| compound | system | method | energy of the transition state relative to the gas-phase reactant [eV] |
|---|---|---|---|
| reaction Rh(EtCp)(cod)* → Rh(cyclo[CCH2CH2CHCHCH2CH2CH])(EtCp)* + H* on Rh(211) | cod: 1,5-cyclooctadiene | RPBE//rev-vdW-DF2 | 0.92 |